Computed values

When Cs2RbNp3O12 (R-3m) is calculated with DFT (r2SCAN), the in-plane electron effective mass m*_ab is 37 mₑ.

When RhH2F6 (C2/c) is calculated with r²SCAN+rVV10, the effective mass m_n* for electrons 21° away from the c axis is 22 mₑ.

We ran DFT (r2SCAN) on Rb3Lu(BO3)2 (P-3m1, No. 164) and found that its in-plane electron effective mass m*_ab is 0.66 mₑ and its electron effective mass along [001] is 0.42 mₑ.

When Rb2TiI4F2 (C2/m, No. 12) is calculated with r²SCAN+rVV10, the effective mass of electrons along the crystallographic b axis is 1.1 mₑ and the electron m* at 23° relative to [101] is 3.7 mₑ.

When the actinium beryllium chromium oxide Ac3Be2CrO8 (P-3m1, No. 164) is calculated with r²SCAN+U, the in-plane electron effective mass m*_ab is 9.9 mₑ and the electron effective mass along [001] is 8.4 mₑ.

We ran r²SCAN+rVV10 on the thallium barium dysprosium sulfide TlBa2DyS5 (Cmc2_1, No. 36) and found that its conduction-band effective mass along a is 0.19 mₑ, its electron effective mass along [001] is 0.27 mₑ and its effective mass of electrons along the crystallographic b axis is 0.48 mₑ.

When the silver iron bromide AgFeBr4 (P-42c, No. 112) is calculated with r²SCAN+U+rVV10, the in-plane electron effective mass m*_ab is 12 mₑ.

We ran r²SCAN+rVV10 on the rubidium terbium erbium selenide Rb2TbErSe4 (P2/m, No. 10) and found that its effective mass of electrons along the crystallographic b axis is 0.46 mₑ, its electron effective mass at 2° from the a axis is 0.48 mₑ and its electron effective mass along a direction 2° from the reciprocal axis c* is 0.69 mₑ.